| Formula | Space group | Case | Method | Remark | Result |
|---|---|---|---|---|---|
| CsRbH2 | R-3m | neutral Rb-on-Cs antisite, 28-atom cell, from the pure elements | LDA | - | energy of formation 0.12 eV |
| orthorhombic ZnNiLaSi | Cmmm, #65 | (1 0 0) surface, 10.4 Å film | PBE | - | average nearest-neighbor distance 2.551 Å; vertical distance between the film's topmost and bottommost nuclei 8.689 Å; separation of the closest pair of atoms 2.288 Å |
| NiCuAl2 | Cm | (010) surface, 8.7 Å film | BLYP | doubtful: it includes the strain energy of another functional's geometry | E_surf 1.23 J/m² |
| rhombohedral ordered Ge1.5Sn1.5N4 | R-3m, #166 | - | PET-OMAD-S (machine-learned potential) | - | G_Hill 120.9 GPa; Hill-averaged Young's modulus 302.1 GPa; single-crystal elastic constant C11 393.0 GPa; single-crystal elastic constant C12 113.6 GPa; single-crystal elastic constant C13 91.48 GPa; single-crystal elastic constant C33 429.4 GPa |